{"compound": "platinum ditelluride", "space_group": "P-3m1", "method": "r2SCAN with spin-orbit coupling", "k-space separation of the Weyl nodes closest to the Fermi level (r2SCAN) [Å⁻¹]": 0.00}